Sr2SnO2Se2 (space group C2/m, No. 12), T = 300 K / r²SCAN / grain-interior phonon thermal conductivity parallel to a at 100 nm grain size 2.8 W/(m K) / b-axis lattice thermal conductivity of a single 100 nm grain 3.5 W/(m K) / κL along c in a single 100 nm grain 1.9 W/(m K)
La2NiPt3Si4 (space group P-4m2, No. 115) / r²SCAN / free-carrier plasma frequency 4.3 eV / vF,rms 0.46 ×10⁶ m/s / electron–phonon coupling-weighted log-average phonon energy ħω_log 10 meV / root-mean-square phonon energy ħω_2 weighted by electron–phonon coupling 17 meV / λ⟨ω²⟩ 260 meV² / phonon energy at which the cumulative electron-phonon coupling λ(ω) reaches half its total 9.3 meV